| formula | symmetry | theory | remark | average electron effective mass [m₀] |
|---|---|---|---|---|
| O₆S₂Ti₃Zr | C2/m, no. 12 | r²SCAN+rVV10 | doubtful | 0.34 |